With r2SCAN, we obtain for cubic Ta9Ru7 in Pm-3m a bulk elastic modulus of 257 GPa. With r2SCAN, we obtain for hexagonal SiC in P63 a bulk elastic modulus of 213 GPa. As measured, SiC (phase not stated) has a bulk modulus of 227 GPa. With r2SCAN+rVV10, we obtain for rhombohedral KPt2S3 in R-3m a bulk elastic modulus of 41 GPa. With r2SCAN, we obtain for hexagonal K3PtIn in P-6m2 a bulk elastic modulus of 11 GPa. Calculations on cubic Ni3Be5 in Im-3m with r2SCAN yield a bulk elastic modulus of 179 GPa. Calculations on tetragonal HgCdGeS4 in I-4 with r2SCAN+rVV10 yield a bulk elastic modulus of 40 GPa. With r2SCAN, we obtain for VW3 in Fm-3m a bulk elastic modulus of 292 GPa. With r2SCAN, we obtain for LaNi2Si2 in I4/mmm a bulk elastic modulus of 124 GPa. Calculations on Li2PtIn in P63/mmc with r2SCAN yield a bulk elastic modulus of 62 GPa. With r2SCAN, we obtain for monoclinic Cs4CuCdSnAs in P21/m a bulk elastic modulus of 13 GPa. With r2SCAN+rVV10, we obtain for cubic Na2Sn2S3 in I213 a bulk elastic modulus of 22 GPa. With r2SCAN, we obtain for LuMnGa in Pnma a bulk elastic modulus of 79 GPa. With r2SCAN, we obtain for trigonal ZnGeTeO6 in P312 a bulk elastic modulus of 154 GPa. Calculations on cubic Hf2Mn3Co in P4332 with r2SCAN yield a bulk elastic modulus of 121 GPa. Calculations on hexagonal NbGaAl4 in P6322 with r2SCAN yield a bulk elastic modulus of 114 GPa. With r2SCAN+rVV10, we obtain for rhombohedral CaHfN2 in R-3m a bulk elastic modulus of 185 GPa. With r2SCAN, we obtain for rhombohedral Ga2AlO4 in R3m a bulk elastic modulus of 143 GPa. Calculations on ScSbSe in P4/nmm with r2SCAN yield a bulk elastic modulus of 60 GPa. With r2SCAN, we obtain for YBeSi in I41md a bulk elastic modulus of 99 GPa. Calculations on tetragonal LuScH2O2 in P-4m2 with r2SCAN yield a bulk elastic modulus of 151 GPa. With r2SCAN, we obtain for tetragonal ThRu4B4 in I41/acd a bulk elastic modulus of 265 GPa. With r2SCAN+rVV10, we obtain for triclinic Sn8Si4TeSe5S10 in P1 a bulk elastic modulus of 23 GPa. Calculations on monoclinic Sn2OIF in P21/m with r2SCAN yield a bulk elastic modulus of 20 GPa. Calculations on orthorhombic VRuRh3Ir in Amm2 with r2SCAN yield a bulk elastic modulus of 297 GPa. With r2SCAN, we obtain for hexagonal RbAu5 in P6/mmm a bulk elastic modulus of 87 GPa. With r2SCAN, we obtain for tetragonal WOI4 in I4/m a bulk elastic modulus of 22 GPa. With r2SCAN+U, we obtain for hexagonal Mg2W3O8 in P63mc a bulk elastic modulus of 185 GPa. With PBEsol, we obtain for Nb6AlSb in Pm-3 a bulk elastic modulus of 176 GPa. With r2SCAN+D3, we obtain for trigonal LiBaAsSe3 in P-3 a bulk elastic modulus of 32 GPa. Calculations on ErCl3 in Pnnm with r2SCAN+rVV10 yield a bulk elastic modulus of 22 GPa. With r2SCAN, we obtain for cubic Mg3AlHf12C4N12 in Im-3m a bulk elastic modulus of 252 GPa. Calculations on trigonal Ti4SiN3 in P-3m1 with r2SCAN yield a bulk elastic modulus of 233 GPa.